Compound & Symmetry & System & Method & Result \\
\hline
beta-chromium arsenate(110) surface & - & outermost layer O (out of 3 O), subsurface 2 O (out of 3 O) and O & r2SCAN+U & Δz of surface O (positive away from the slab center) -0.34 angstrom \\
Ti5N2(301) surface & C2/c & outermost layer Ti0.5N0.5 (out of Ti3N2), subsurface half a layer of Ti, half a layer of Ti, Ti2.5N1.5 (out of Ti3N2) and Ti & DFT (r2SCAN) & Δz of surface Ti (positive away from the slab center) -0.21 angstrom; Δz of surface N (positive away from the slab center) -0.11 angstrom \\
Ca3Sn2O7(110) surface & Cmc2_1 & outermost layer O (out of CaO), subsurface Ca (out of CaO) and SnO2 & DFT (r2SCAN) & Δz of surface O (positive away from the slab center) -0.30 angstrom \\
Mn3(PO4)2 & P21/c & (011) surface, ending in half a plane of O over Mn, half a plane of O and P & r2SCAN+U & Δz of surface O (positive away from the slab center) 0.15 angstrom \\
Ba3Ca2Si2N6(110) surface & C2/c & outermost layer N, subsurface Ba & DFT (r2SCAN) & Δz of surface N (positive away from the slab center) -0.57 angstrom \\
BaNi3V2O8(OH)2 & R-3m & (0001) surface, ending in half a plane of BaO2 over H & r2SCAN+U & Δz of surface O (positive away from the slab center) -0.06 angstrom; Δz of surface Ba (positive away from the slab center) -0.38 angstrom \\
Ba5SrO6(131) surface & C2/m & outermost layer Ba5SrO6, subsurface Ba5SrO6 & DFT (r2SCAN) & Δz of surface Ba (positive away from the slab center) 0.01 angstrom; Δz of surface Sr (positive away from the slab center) -0.18 angstrom \\
CuCdF4(112) surface & I4/mcm & outermost layer F, subsurface 2 F & DFT (r2SCAN) & Δz of surface F (positive away from the slab center) -0.03 angstrom \\
wolframite-type magnesium molybdate(001) surface & - & outermost layer O, subsurface O and MgMo & DFT (r2SCAN) & Δz of surface O (positive away from the slab center) 0.20 angstrom \\
Ruddlesden-Popper Sr2CoO4(101) surface & - & outermost layer half a layer of O, subsurface Sr & DFT (r2SCAN) & Δz of surface O (positive away from the slab center) -0.04 angstrom \\
beta-manganese pyrovanadate(110) surface & C2/m & outermost layer O, subsurface O and Mn & r2SCAN+U & Δz of surface O (positive away from the slab center) 0.06 angstrom \\
sodium dipotassium citrate (C6H5K2NaO7) & P-1 & (010) surface, outermost layer K, subsurface 2 O & r2SCAN+rVV10 & Δz of surface K (positive away from the slab center) -0.10 angstrom \\
C6H8CdI2N4(100) surface & C2/c & outermost layer H, subsurface C & r2SCAN+rVV10 & Δz of surface H (positive away from the slab center) -0.01 angstrom \\
BaSr2O3(10-10) surface & P-3m1 & outermost layer half a layer of BaO, subsurface SrO & DFT (r2SCAN) & Δz of surface Ba (positive away from the slab center) 0.14 angstrom; Δz of surface O (positive away from the slab center) -0.39 angstrom \\
La2NiIrO6(010) surface & P2_1/c & outermost layer half a layer of O, subsurface half a layer of O and La & DFT (r2SCAN) & Δz of surface O (positive away from the slab center) -0.23 angstrom \\
L12 FePd3(110) surface & - & outermost layer half a layer of FePd, subsurface 2 Pd & DFT (r2SCAN) & Δz of surface Fe (positive away from the slab center) -0.30 angstrom; Δz of surface Pd (positive away from the slab center) -0.10 angstrom \\
γ-CuTi-type ZrAg(001) surface & - & outermost layer Ag, subsurface Zr & DFT (r2SCAN) & Δz of surface Ag (positive away from the slab center) 0.04 angstrom \\
SrCu9Sn4(001) surface & I4/mcm & outermost layer half a layer of Sr, subsurface 2 Cu & DFT (r2SCAN) & Δz of surface Sr (positive away from the slab center) -0.45 angstrom \\
C8H7CoN3O2S2(010) surface & P-1 & outermost layer H (out of HN), subsurface H, S, half a layer of C, H (out of CH2), CHO (out of C3HO), 2 C (out of C3HO), N, CH (out of CH2), half a layer of C, H, N (out of HN) and CS & r2SCAN+rVV10 & Δz of surface H (positive away from the slab center) -0.40 angstrom \\
PrNi & Cmcm & (110) surface, ending in Pr over Ni & DFT (r2SCAN) & Δz of surface Pr (positive away from the slab center) -0.08 angstrom \\
Mo2C & Pbcn & (001) surface, ending in Mo over C & DFT (r2SCAN) & Δz of surface Mo (positive away from the slab center) -0.31 angstrom \\
SrMn(SeO4)2(10-14) surface & R-3 & outermost layer O, subsurface O and O & r2SCAN+U & Δz of surface O (positive away from the slab center) 0.14 angstrom \\
NaAlTe2(110) surface & I4/mcm & outermost layer half a layer of Na, subsurface Te & r2SCAN+rVV10 & Δz of surface Na (positive away from the slab center) -0.62 angstrom \\
Ti3N(11-23) surface & R-3c & outermost layer half a layer of N, subsurface 2 Ti & DFT (r2SCAN) & Δz of surface N (positive away from the slab center) -0.78 angstrom \\